Formula	Symmetry	Case	Method	Remark	Mean atomic volume [Å³/atom]
Hf2FePtSb2	I-42d	-2.4% biaxial strain in the (001) plane	r2SCAN	-	19.3
Au4Ga3Bi3	P3m1	-	MACE-MPA-0 (machine-learned potential)	-	24.2
LuScRh2Te2	P-4m2	-	LDA	-	20.3
MnCo2In3	P4/mmm	-	HSE06	doubtful	18.6